DFT results

Ca3Al2Si2 [Immm], r2SCAN structure, axes a < b < c / HSE06 + Boltzmann transport with a constant mean free path (remark: the same calculation in r2SCAN missed its lab check; a component's sign depends on the scattering that is assumed; so anisotropic that a polycrystal's value can lie far from the mean) / ordinary R_H at 295 K (H ∥ a, low-field limit, negative if electron-like): 1.79 ×10⁻¹⁰ m³/C / weak-field ordinary Hall coefficient at 295 K with the magnetic field along the b axis: 0.449 ×10⁻¹⁰ m³/C / low-field ordinary R_H (295 K, H ∥ c): 4.28 ×10⁻¹⁰ m³/C / orientation-averaged normal Hall coefficient at 295 K (low field, negative for n-type conduction): 2.17 ×10⁻¹⁰ m³/C
CsCl-type YTl [Pm-3m], geometry optimized at the r²SCAN level / r2SCAN + Boltzmann transport with a constant mean free path (remark: this method missed its lab check; the bands' parts of the mean Hall coefficient nearly cancel, so unequal scattering could change even its sign) / ordinary R_H at 295 K (low-field limit, negative if electron-like): -2.17 ×10⁻¹⁰ m³/C
monoclinic PdBi [P2_1/c], r2SCAN cell and atomic positions, with b > c > a / r2SCAN + SOC + Boltzmann transport with a constant relaxation time (remark: the same calculation in r2SCAN missed its lab check on Hall coefficients for a constant mean free path) / orientation-averaged normal Hall coefficient at 295 K (low field, negative for n-type conduction): 2.15 ×10⁻¹⁰ m³/C
hcp Os / PBEsol + Boltzmann transport with electron-phonon scattering (remark: the same calculation in r2SCAN missed its lab check on Hall coefficients for a constant mean free path) / ordinary R_H at 295 K (H ∥ a, low-field limit, negative if electron-like): 1.22 ×10⁻¹⁰ m³/C / low-field ordinary R_H (295 K, H ∥ c): 0.881 ×10⁻¹⁰ m³/C / orientation-averaged normal Hall coefficient at 295 K (low field, negative for n-type conduction): 1.11 ×10⁻¹⁰ m³/C / phonon-limited Hall mobility at 295 K from direction-averaged transport coefficients: 16 cm²/Vs
monoclinic Zr2NiP [P2_1/m], b is the shortest and c the longest lattice vector / r2SCAN + Boltzmann transport with electron-phonon scattering (remark: this method missed its lab check on Hall coefficients for a constant mean free path; so anisotropic that a polycrystal's value can lie far from the mean) / orientation-averaged normal Hall coefficient at 295 K (low field, negative for n-type conduction): 2.04 ×10⁻¹⁰ m³/C / phonon-limited Hall mobility at 295 K from direction-averaged transport coefficients: 4.7 cm²/Vs
K4P3 [Cmcm], r2SCAN structure, axes a < b < c / LAK + Boltzmann transport with a constant mean free path (remark: the same calculation in r2SCAN missed its lab check; without dispersion, so weakly bound layers or chains may lie too far apart; a component's sign depends on the scattering that is assumed; so anisotropic that a polycrystal's value can lie far from the mean; numerically unsure, as it hardly conducts in one direction) / ordinary R_H at 295 K (H ∥ a, low-field limit, negative if electron-like): 121 ×10⁻¹⁰ m³/C / weak-field ordinary Hall coefficient at 295 K with the magnetic field along the b axis: -1.58 ×10⁻¹⁰ m³/C / low-field ordinary R_H (295 K, H ∥ c): -4.59 ×10⁻¹⁰ m³/C / orientation-averaged normal Hall coefficient at 295 K (low field, negative for n-type conduction): 38.3 ×10⁻¹⁰ m³/C
orthorhombic Sc6Pb5 [Ibam], at the r2SCAN equilibrium geometry, lattice constants ordered c < a < b / PBEsol + Boltzmann transport with a constant relaxation time (remark: the same calculation in r2SCAN missed its lab check on Hall coefficients for a constant mean free path; a component's sign depends on the scattering that is assumed) / ordinary R_H at 295 K (H ∥ a, low-field limit, negative if electron-like): 11.2 ×10⁻¹⁰ m³/C / weak-field ordinary Hall coefficient at 295 K with the magnetic field along the b axis: 13.1 ×10⁻¹⁰ m³/C / low-field ordinary R_H (295 K, H ∥ c): 1.04 ×10⁻¹⁰ m³/C / orientation-averaged normal Hall coefficient at 295 K (low field, negative for n-type conduction): 8.45 ×10⁻¹⁰ m³/C
orthorhombic Pd3Bi [Pmma], DFT structure at the r2SCAN level, a axis longest and c shortest / r2SCAN + Boltzmann transport with a constant relaxation time (remark: this method missed its lab check on Hall coefficients for a constant mean free path; a component's sign depends on the scattering that is assumed) / ordinary R_H at 295 K (H ∥ a, low-field limit, negative if electron-like): 0.619 ×10⁻¹⁰ m³/C / weak-field ordinary Hall coefficient at 295 K with the magnetic field along the b axis: -7.11 ×10⁻¹⁰ m³/C / low-field ordinary R_H (295 K, H ∥ c): -0.758 ×10⁻¹⁰ m³/C / orientation-averaged normal Hall coefficient at 295 K (low field, negative for n-type conduction): -2.42 ×10⁻¹⁰ m³/C
Hf6NiSb2 [P-62m], r2SCAN structure / PBEsol + Boltzmann transport with a constant relaxation time (remark: the same calculation in r2SCAN missed its lab check on Hall coefficients for a constant mean free path; so anisotropic that a polycrystal's value can lie far from the mean) / ordinary R_H at 295 K (H ∥ a, low-field limit, negative if electron-like): -1.60 ×10⁻¹⁰ m³/C / low-field ordinary R_H (295 K, H ∥ c): 44.4 ×10⁻¹⁰ m³/C / orientation-averaged normal Hall coefficient at 295 K (low field, negative for n-type conduction): 13.7 ×10⁻¹⁰ m³/C
LuPt [Pnma], r2SCAN structure, axes b < c < a / PBEsol + Boltzmann transport with a constant mean free path (remark: the same calculation in r2SCAN missed its lab check; a component's sign depends on the scattering that is assumed) / ordinary R_H at 295 K (H ∥ a, low-field limit, negative if electron-like): -1.17 ×10⁻¹⁰ m³/C / weak-field ordinary Hall coefficient at 295 K with the magnetic field along the b axis: -0.018 ×10⁻¹⁰ m³/C / low-field ordinary R_H (295 K, H ∥ c): 1.16 ×10⁻¹⁰ m³/C / orientation-averaged normal Hall coefficient at 295 K (low field, negative for n-type conduction): -0.009 ×10⁻¹⁰ m³/C
monoclinic CoGe, r²SCAN geometry, b < c < a setting / PBEsol + Boltzmann transport with a constant relaxation time (remark: the same calculation in r2SCAN missed its lab check on Hall coefficients for a constant mean free path; so anisotropic that a polycrystal's value can lie far from the mean) / orientation-averaged normal Hall coefficient at 295 K (low field, negative for n-type conduction): 0.530 ×10⁻¹⁰ m³/C
tetragonal LaIr2As2 [P4/nmm], geometry optimized at the r²SCAN level / LAK + Boltzmann transport with a constant relaxation time (remark: the same calculation in r2SCAN missed its lab check on Hall coefficients for a constant mean free path) / ordinary R_H at 295 K (H ∥ a, low-field limit, negative if electron-like): 3.39 ×10⁻¹⁰ m³/C / low-field ordinary R_H (295 K, H ∥ c): 3.59 ×10⁻¹⁰ m³/C / orientation-averaged normal Hall coefficient at 295 K (low field, negative for n-type conduction): 3.46 ×10⁻¹⁰ m³/C